triclinic Rb4Ge2Sb2OS7I2 in P1, #1 | r2SCAN+rVV10 | V/N 30.5 Å³ per atom
tetragonal Si7Se12S2 in I-4, #82 | r2SCAN meta-GGA | magnetic moment per atom 0.00 μB per atom
tetragonal CsMg3GeBi in P4/nmm, #129 | HSE06 hybrid DFT | ΔHf -0.42 eV/atom
tetragonal PbCsF3(210) surface in P4mm, #99 | r2SCAN+rVV10 | E_surf 0.26 J m⁻²
hexagonal AlMgB4 in P6/mmm, #191 | r2SCAN meta-GGA | density 2.95 g/cm3 | decomposition energy ΔEd (compound minus competing phases) -29 meV atom⁻¹ | atomisation energy per atom 5.19 eV/atom | DOS at EF 0.10 per eV per atom
Ca2GaAlO5 in Ima2 | TASK | calculated energy gap 4.74 eV
orthorhombic AlAcLi2S4 in Ama2, #40 | time-dependent r2SCAN | energy of the dominant peak in the electron energy-loss spectrum from time-dependent DFT 19.5 eV
hexagonal CuSrSi in P6_3/mmc, #194 | r2SCAN meta-GGA | magnetic moment per atom 0.00 μB per atom
MgZn3S4 in P-43m, temperature: 300 | r2SCAN meta-GGA | lattice thermal conductivity along [001] at 300 K obtained by solving the BTE with r2SCAN force constants 18.67 W m⁻¹ K⁻¹ | r2SCAN gain in phonon thermal conductivity at 300 K with all elements monoisotopic 3.7 %
cubic HfOSe in P2_13, #198, temperature: 300 | Boltzmann equation in r2SCAN | directionally averaged lattice contribution to the thermal conductivity at 300 K (DFT, r2SCAN) 7.9 W m⁻¹ K⁻¹ | κ_lat along the lowest-conductivity axis (T = 300 K, BTE, r²SCAN) 7.95 W m⁻¹ K⁻¹ | κL anisotropy (max/min) at 300 K from the r²SCAN phonon BTE 1.00 | average phonon broadening relative to mode frequency at 300 K from the BTE with the r2SCAN functional 0.61 % | fraction of the phonon thermal conductivity carried by interband tunneling at 300 K (r2SCAN BTE) 1.19 %
rhombohedral HfIn6YO12 in R-3, #148 | r2SCAN meta-GGA | ΔHf -2.25 eV/atom
Ba3Al2Ge4 in C2/m | r2SCAN meta-GGA | calculated energy gap 0.00 eV
rhombohedral Ga2BiTe2 in R3m, #160 | HSE06+D3 | density 6.68 g/cm3
orthorhombic RhAsSe in Pbca, #61 | r2SCAN+rVV10 | shear modulus 85 GPa | Young's modulus 213 GPa
monoclinic NbTa3Cu2O11 in Cc, #9 | r2SCAN+U | shear modulus 61 GPa | Young's modulus 164 GPa
zinc-blende ZnTe | r2SCAN meta-GGA | high-frequency dielectric constant ε∞ (r2SCAN) 7.82; vs expt.: electronic permittivity 7.28 (300 K)